Calculated properties

Bi₂Sr₂CaCu₂O₈ in I4/mmm by PBE+D3(BJ) -> volume 14.4 Å³ per atom